Computed values

Be₉Hf₆Ni₈Ga₆ (#225)
functional: PBE
formation energy: -0.47 eV per atom

niobium diphosphide (#12)
functional: r²SCAN
remark: doubtful: it includes the strain energy of another functional's geometry
formation energy: -0.73 eV per atom

Mg2SiMoO7 (Cm)
functional: PBEsol
formation energy: -2.58 eV per atom

CuTaS₃ (#38)
functional: LDA
formation energy: -0.72 eV per atom

In₃GaAl₂N₆ (#156)
functional: MACE-MPA-0+D3(BJ) (machine-learned potential)
formation energy: -0.55 eV per atom

Ge₅SiN₈ (#216)
functional: PET-OMat-S (machine-learned potential)
formation energy: -0.12 eV per atom

LaSb₂As₃ (#187)
functional: PET-OMAD-S (machine-learned potential)
formation energy: -0.34 eV per atom

Pt2PdSi (P21/m)
functional: PBE
formation energy: -0.37 eV per atom

Rb₂KNbO₈ (#121)
functional: r²SCAN
formation energy: -1.57 eV per atom

SnGeSi14 (P-42m)
functional: PET-MAD-S 1.6 (machine-learned potential)
formation energy: 0.04 eV per atom

InGaP₂ (#38)
functional: PW91
remark: doubtful: it includes the strain energy of another functional's geometry
formation energy: -0.31 eV per atom

ZrTiSi₄ (#22)
functional: PBEsol
formation energy: -0.63 eV per atom